Within PBEsol on HSE06 geometries, the (Sr_Hf + Sr_Hf) complex in ordered Hf0.5Zr0.5O2 (Pc) (polar orthorhombic phase, Hf and Zr in alternate (001) planes, charge -1, spin 1/2, about C1 symmetry, nucleus: Sr with 8 O at 2.22 to 2.70 Å, part of the defect, 2.28 Å from the atom with the most spin) (remark: this charge is never the stable one) is found to have a ∫(ρ↑ − ρ↓) dV over the atom's Voronoi cell of 0.026 electrons.
Mg on Si's site next to Sc on Si's site in 4H-SiC (P63mc) (4H polytype, charge 0, spin 3/2, on the hexagonal site of Si and the quasi-cubic site of Si, about Cs symmetry, nucleus: Sc with 4 C at 2.10 to 2.15 Å, part of the defect, 2.1 Å from the atom with the most spin) was studied in r²SCAN on HSE06 geometries (remark: the ground state is unsure), where its ∫(ρ↑ − ρ↓) dV over the atom's Voronoi cell equals 0.073 electrons.
The (Ba_Hf + F_i) complex in monoclinic HfO2 (charge 0, spin 1/2, about C1 symmetry, nucleus: Hf with 7 O at 2.05 to 2.26 Å, 2.23 Å from the atom with the most spin) was studied in PBEsol on HSE06 geometries (remark: a lower, rearranged state exists), where its ∫(ρ↑ − ρ↓) dV over the atom's Voronoi cell equals -0.006 electrons.
A Ga_P center in ZB InP (charge -1, spin 1/2, about C1 symmetry, nucleus: Ga with 4 In at 2.52 to 2.68 Å, part of the defect and with the most spin) was studied in HSE06 hybrid DFT, where its ∫(ρ↑ − ρ↓) dV over the atom's Voronoi cell equals 0.305 electrons, its s-orbital spin population in the atom's PAW sphere equals 0.001 electrons, its integrated p spin density inside the atomic PAW sphere equals 0.221 electrons and its N_d↑ − N_d↓ in the atom's PAW sphere equals 0.009 electrons.
The (Ga_Al + La_Al) complex in alpha-Al2O3 (charge -1, spin 1/2, about C1 symmetry, nucleus: La with 10 O at 2.13 to 3.04 Å, part of the defect, 3.31 Å from the atom with the most spin) was studied in r²SCAN on HSE06 geometries (remark: this charge is never the stable one), where its ∫(ρ↑ − ρ↓) dV over the atom's Voronoi cell equals 0.004 electrons.
Within DD-PBE0 on HSE06 geometries, a Tc_Sn center in cassiterite (SnO2) (charge 0, spin 3/2, about D2h symmetry, nucleus: Tc with 6 O at 2.02 to 2.03 Å, part of the defect and with the most spin) is found to have a ∫(ρ↑ − ρ↓) dV over the atom's Voronoi cell of 2.446 electrons.
A Ta_Ga center in zinc-blende GaAs (charge 0, spin 1, about Td symmetry, nucleus: Ga with 4 As at 2.45 Å, 8.03 Å from the atom with the most spin, mean of 12 alike) was studied in HSE06 hybrid DFT, where its ∫(ρ↑ − ρ↓) dV over the atom's Voronoi cell equals 0.001 electrons.
A Mn_Ti center in rutile (TiO2) (charge +1, spin 2, about C1 symmetry, nucleus: Ti with 6 O at 1.81 to 2.19 Å, 3.82 Å from the atom with the most spin, mean of 2 alike) was studied in HSE06 hybrid DFT (remark: a lower, rearranged state exists), where its ∫(ρ↑ − ρ↓) dV over the atom's Voronoi cell equals -0.014 electrons, its s-orbital spin population in the atom's PAW sphere equals -0.001 electrons, its integrated p spin density inside the atomic PAW sphere equals -0.002 electrons and its N_d↑ − N_d↓ in the atom's PAW sphere equals -0.012 electrons.
The (Zr_Si + F_i) complex in low quartz (SiO2) (charge 0, spin 1/2, about C1 symmetry, nucleus: Si with 4 O at 1.61 Å, 3.32 Å from the atom with the most spin) was studied in PBEsol on HSE06 geometries, where its ∫(ρ↑ − ρ↓) dV over the atom's Voronoi cell equals 0.000 electrons.
C on Si's site next to Te on Si's site in diamond cubic Si (Fd-3m) (charge +1, spin 1/2, about C3v symmetry, nucleus: Si with 4 Si at 2.34 to 2.41 Å, 3.76 Å from the atom with the most spin, mean of 6 alike) was studied in HSE06 hybrid DFT (remark: sensitive to the k-mesh), where its ∫(ρ↑ − ρ↓) dV over the atom's Voronoi cell equals 0.009 electrons, its s-orbital spin population in the atom's PAW sphere equals 0.001 electrons and its integrated p spin density inside the atomic PAW sphere equals 0.003 electrons.
Within PBEsol on HSE06 geometries, the (N_O + H_i) complex in cubic Y2O3 (charge +1, spin 1/2, about C1 symmetry, nucleus: Y with 5 O at 2.19 to 2.29 Å, 1 H at 2.43 Å and 1 N at 2.44 Å, 2.44 Å from the atom with the most spin) (remark: this charge is never the stable one) is found to have a ∫(ρ↑ − ρ↓) dV over the atom's Voronoi cell of 0.023 electrons.
Within r²SCAN on HSE06 geometries, vanadium incorporated on the Hf sublattice in HfSiO4 (I4_1/amd) (charge -1, spin 1, about Cs symmetry, nucleus: Si with 4 O at 1.62 to 1.63 Å, 2.85 Å from the atom with the most spin) is found to have a ∫(ρ↑ − ρ↓) dV over the atom's Voronoi cell of 0.000 electrons.
A Ni_Si center in zinc-blende Si0.5Ge0.5 (F-43m) (an ordered alloy, charge -2, spin 1, about C3v symmetry, nucleus: Ge with 4 Si at 2.40 to 2.41 Å, 6.05 Å from the atom with the most spin, mean of 6 alike) was studied in PBEsol on HSE06 geometries (remark: not a gapped ground state in this method), where its ∫(ρ↑ − ρ↓) dV over the atom's Voronoi cell equals 0.025 electrons.
Cd on Ga's site next to Fe on Ga's site in wurtzite GaN (P63mc) (charge 0, spin 2, about C1 symmetry, nucleus: Fe with 4 N at 1.85 to 1.96 Å, part of the defect and with the most spin) was studied in PBEsol on HSE06 geometries, where its ∫(ρ↑ − ρ↓) dV over the atom's Voronoi cell equals 3.216 electrons.
The (F_O + Sc_Zr) complex in monoclinic ZrO2 (P2_1/c) (charge +1, spin 1/2, on the O site with 3 Zr at a mean 2.09 Å, about C1 symmetry, nucleus: Sc with 6 O at 2.08 to 2.22 Å and 1 F at 2.19 Å, part of the defect, 2.16 Å from the atom with the most spin) was studied in r²SCAN on HSE06 geometries, where its ∫(ρ↑ − ρ↓) dV over the atom's Voronoi cell equals -0.008 electrons.
Within r²SCAN on HSE06 geometries, a Tc_Ti center in tetragonal TiSrO3 (I4/mcm) (charge +2, spin 1/2, about C1 symmetry, nucleus: Tc with 6 O at 1.82 to 1.98 Å, part of the defect and with the most spin) (remark: some of the distortion may be the host's own) is found to have a ∫(ρ↑ − ρ↓) dV over the atom's Voronoi cell of 0.681 electrons.